Calculations on interstitial O in Al in Fm-3m (most stable site, O next to 4 Al, O taken from O2 gas) with PBEsol on rescaled r2SCAN geometries (remark: the same calculation in r2SCAN missed its lab check on heats of solution) yield a solution energy without ZPE correction of -3.47 eV and a heat of solution with the ZPE correction calculated in r2SCAN of -3.43 eV.
Calculations on a Mn-on-Si substitution (Mn_Si) in nickel monosilicide (NiSi) in Pnma with PBEsol on r2SCAN geometries (remark: not checked against measurements) yield a solution energy of Mn relative to bulk Mn and bulk Si of 1.73 eV.
With r2SCAN, we obtain for an interstitial ruthenium impurity in amorphous hydrogenated carbon (a-C:H, 36% H) (+1 charge state, Fermi level at the middle of the gap, averaged over supercells using the most stable site in each) (remark: not checked against measurements; the glass is a bond-switching model) an insertion energy relative to bulk Ru of 3.21 eV and a solution energy relative to a free Ru atom of -3.06 eV.
Calculations on one H2 molecule in non-crystalline SiOₓ of composition x = 1.75 (Si₄₀O₇₀ cell) (most stable location in one simulation box, center-to-nearest-atom distance in undisturbed glass: 3.08 Å, shortest contact: H···O 2.72 Å) with r2SCAN on r2SCAN+rVV10 geometries (remark: not checked against measurements; the glass is a bond-switching model) yield a gas insertion energy E_ins (w.r.t. the free gas, negative for binding) of -0.05 eV.
Calculations on one Xe atom in sp²-hybridized amorphous BN (most stable location in one simulation box, center-to-nearest-atom distance in undisturbed glass: 3.09 Å, shortest contact: Xe···B 3.20 Å) with r2SCAN on r2SCAN+rVV10 geometries (remark: not checked against measurements; the glass is a bond-switching model) yield a gas insertion energy E_ins (w.r.t. the free gas, negative for binding) of 0.33 eV.
Calculations on a Ru-on-P substitution (Ru_P) in molybdenum monophosphide (MoP) in P6̄m2 (Δμi ≤ 0 and vacancy E_f ≥ 0 as the only bounds on the rich limits, no limits from other compounds) with r2SCAN (remark: not checked against measurements) yield a heat of solution of bulk ruthenium at the Mo-rich limit of 3.19 eV and a heat of solution of bulk ruthenium at the P-rich limit of 4.60 eV.
Calculations on an Rh atom inserted into amorphous Ta₇₅Si₂₅ (inserted into the largest voids, then relaxed, average over sites) with RPBE on r2SCAN geometries (remark: not checked against measurements; a learned potential made the glass) yield an insertion energy relative to bulk Rh of -0.13 eV.
With RPBE on rescaled r2SCAN geometries, we obtain for an interstitial O atom (Oᵢ) in titanium(III) nitride (TiN) in Fm3̄m (lowest-energy site, O coordinated by 4 Ti and 4 N, relative to gas-phase O₂) (remark: not checked against measurements) a solution energy without ZPE correction of 2.35 eV and a heat of solution with the ZPE correction calculated in r2SCAN of 2.43 eV.
With DD-PBE0 on r2SCAN geometries, we obtain for an extra Cu atom in organosilicate glass (SiCOH) with CH2 as a quarter of its bridges (charge +2, Fermi level at mid-gap, mean over cells' lowest sites) (remark: not checked against measurements; the glass is a bond-switching model; an electronic state is unsure; this method may prefer other sites) a solution energy relative to a free Cu atom of 1.80 eV.
With PBEsol on rescaled r2SCAN geometries, we obtain for hydrogen trapped by the carbon vacancy in titanium(IV) carbide (TiC) in Fm3̄m (H neighboring 6 Ti, incl. C vacancy formation, μ_H from H₂(g), μ_C from pure C) (remark: not checked against measurements) a solution energy without ZPE correction of -0.38 eV and a heat of solution with the ZPE correction calculated in r2SCAN of -0.36 eV.
Calculations on an Zn atom inserted into amorphous SiO₂ (+1 charge state, Fermi level at the middle of the gap, averaged over supercells using the most stable site in each) with DD-PBE0 on r2SCAN geometries (remark: not checked against measurements; a learned potential made the glass) yield a solution energy relative to a free Zn atom of 0.14 eV.
Calculations on Ni on W's site in WC in P-6m2 (rich limits set by the pure elements or spontaneous vacancies, ignoring other compounds) with r2SCAN (remark: not checked against measurements) yield a heat of solution of bulk nickel at the W-rich limit of 3.52 eV and a heat of solution of bulk nickel at the C-rich limit of 3.06 eV.
Calculations on Ru on Nb's site in NbN in P-6m2 (rich limits set by the pure elements or spontaneous vacancies, ignoring other compounds) with RPBE on r2SCAN geometries (remark: not checked against measurements) yield a heat of solution of bulk ruthenium at the Nb-rich limit of 3.51 eV and a heat of solution of bulk ruthenium at the N-rich limit of 1.60 eV.
With r2SCAN, we obtain for an Al-on-Ti substitution (Al_Ti) in dititanium nitride (Ti₂N) in P4₂/mnm (remark: not checked against measurements) a solution energy of Al relative to bulk Al and bulk Ti of 1.95 eV.
Calculations on one N2 molecule in glassy SiO₂ (most stable location in one simulation box, center-to-nearest-atom distance in undisturbed glass: 3.4 Å, shortest contact: N···O 3.27 Å) with r2SCAN on r2SCAN+rVV10 geometries (remark: not checked against measurements; a learned potential made the glass) yield a gas insertion energy E_ins (w.r.t. the free gas, negative for binding) of -0.10 eV.
Calculations on a Ge-on-Si substitution (Ge_Si) in tantalum disilicide (TaSi₂) in P6₂22 (Δμi ≤ 0 and vacancy E_f ≥ 0 as the only bounds on the rich limits, no limits from other compounds) with r2SCAN (remark: not checked against measurements) yield a heat of solution of bulk germanium at the Ta-rich limit of -0.17 eV and a heat of solution of bulk germanium at the Si-rich limit of 0.51 eV.
Calculations on an interstitial N atom (Nᵢ) in dipalladium silicide (Pd₂Si) in P6̄2m (preferred site, N with 2 Si nearest neighbors, NH₃ as N source and H₂ as by-product) with r2SCAN+rVV10 on rescaled r2SCAN geometries (remark: not checked against measurements) yield a solution energy without ZPE correction of 2.87 eV and a heat of solution with the ZPE correction calculated in r2SCAN of 2.42 eV.
Calculations on oxygen trapped by the iridium vacancy in AlIr in Pm3̄m (4 Al and 1 Ir around O, counting Ir vacancy formation relative to pure Ir, O supplied by H₂O with loss of H₂) with PBEsol on rescaled r2SCAN geometries (remark: not checked against measurements; the real crystal is probably full of vacancies, unlike this ideal one) yield a solution energy without ZPE correction of 1.47 eV and a heat of solution with the ZPE correction calculated in r2SCAN of 1.24 eV.
With r2SCAN+rVV10, we obtain for one Cl2 molecule in H-containing amorphous SiOCN (11 at.% H, simulated as Si₄₀O₄₀N₁₈C₁₀H₁₄) (most stable location in one simulation box, center-to-nearest-atom distance in undisturbed glass: 2.9 Å, shortest contact: Cl···N 2.62 Å) (remark: not checked against measurements; the glass is a bond-switching model; for the intact gas, which may also react with the glass) a gas insertion energy E_ins (w.r.t. the free gas, negative for binding) of -0.80 eV and an E_sol(with ZPE) − E_sol(without ZPE) of 0.02 eV.
With PBEsol on r2SCAN geometries, we obtain for interstitial Be in a-SiCN:H with 39 at.% H (q = 0, average of the lowest-energy sites of the cells) (remark: not checked against measurements; the glass is a bond-switching model) an insertion energy relative to bulk Be of -0.01 eV and a solution energy relative to a free Be atom of -3.99 eV.
Calculations on an interstitial H atom (Hᵢ) in rhodium aluminide (RhAl) in Pm3̄m (ground-state configuration, H adjacent to 2 Rh, H₂ gas as the H reservoir) with r2SCAN (remark: not checked against measurements) yield a solution energy without ZPE correction of 1.41 eV and a heat of solution with zero-point correction of 1.45 eV.
With r2SCAN, we obtain for an extra Ga atom in amorphous Si2N2O (charge +3, Fermi level at mid-gap, mean over cells' lowest sites) (remark: not checked against measurements; a learned potential made the glass; the guest binds to a flaw of the glass in some cells) an insertion energy relative to bulk Ga of 4.99 eV and a solution energy relative to a free Ga atom of 2.15 eV.
Calculations on one Cl2 molecule in fluorinated silicate glass (SiOF) containing 7 at.% F (Si₃₆F₈O₆₈ cell) (most stable location in one simulation box, center-to-nearest-atom distance in undisturbed glass: 2.8 Å, shortest contact: Cl···O 2.82 Å) with rev-vdW-DF2 on r2SCAN+rVV10 geometries (remark: not checked against measurements; the glass is a bond-switching model) yield a gas insertion energy E_ins (w.r.t. the free gas, negative for binding) of -0.39 eV.
With PBEsol on rescaled r2SCAN geometries, we obtain for H trapped at a vacancy of Ru in RuAl in Pm-3m (H next to 1 Ru, including the vacancy's formation, H taken from H2 gas, removed Ru referred to the pure element) (remark: not checked against measurements) a solution energy without ZPE correction of 1.44 eV and a heat of solution with the ZPE correction calculated in r2SCAN of 1.50 eV.
With RPBE on rescaled r2SCAN geometries, we obtain for hydrogen trapped by the nitrogen vacancy in AlTi₂N in P6₃/mmc (H neighboring 6 Ti, incl. N vacancy formation, μ_H from H₂(g), μ_N from pure N) (remark: not checked against measurements) a solution energy without ZPE correction of 3.42 eV and a heat of solution with the ZPE correction calculated in r2SCAN of 3.45 eV.
With RPBE on r2SCAN geometries, we obtain for an interstitial Si atom (Siᵢ) in hafnium(III) nitride (HfN) in Fm3̄m (remark: not checked against measurements; it pushes an atom of N off its site) an E_sol(Si) vs. bulk Si of 6.89 eV.
With RPBE on rescaled r2SCAN geometries, we obtain for He trapped at a vacancy in W in Im-3m (He next to 14 W, including the vacancy's formation, He taken from He gas) (remark: not checked against measurements) a solution energy without ZPE correction of 4.95 eV and a heat of solution with the ZPE correction calculated in r2SCAN of 5.04 eV.
With PBE0-D3(BJ) on r2SCAN+rVV10 geometries, we obtain for one He atom in glassy ZrO₂ (most stable location in one simulation box, center-to-nearest-atom distance in undisturbed glass: 2.34 Å, shortest contact: He···O 2.43 Å) (remark: not checked against measurements; a learned potential made the glass) a gas insertion energy E_ins (w.r.t. the free gas, negative for binding) of 0.20 eV.
Calculations on O trapped at a vacancy of Al in CuAl2 in I4/mcm (O next to 3 Al, including the vacancy's formation, O taken from H2O with release of H2, removed Al referred to the pure element) with r2SCAN+rVV10 on rescaled r2SCAN geometries (remark: not checked against measurements) yield a solution energy without ZPE correction of -0.48 eV and a heat of solution with the ZPE correction calculated in r2SCAN of -0.70 eV.
Calculations on one NH3 molecule in borophosphosilicate glass with three B and two P to 14 Si (modelled as Si28B6P4O75) (at one cell's lowest site, centred 2.18 Å from the nearest atom of the undisturbed glass, closest contact N to B 1.67 Å) with r2SCAN+rVV10 (remark: not checked against measurements; the glass is a bond-switching model) yield a gas insertion energy E_ins (w.r.t. the free gas, negative for binding) of -0.99 eV and an E_sol(with ZPE) − E_sol(without ZPE) of 0.17 eV.
Calculations on an Cs atom inserted into amorphous Al₂O₃ (+1 charge state, Fermi level at the middle of the gap, averaged over supercells using the most stable site in each) with r2SCAN (remark: not checked against measurements; a learned potential made the glass; the glass settled further in some cells) yield an insertion energy relative to bulk Cs of -0.28 eV and a solution energy relative to a free Cs atom of -0.96 eV.
With PBEsol on r2SCAN geometries, we obtain for Ag on Ti's site in Ti5Si3 in P63/mcm (the lowest of the inequivalent sites) (remark: not checked against measurements) a solution energy of Ag relative to bulk Ag and bulk Ti of 1.79 eV.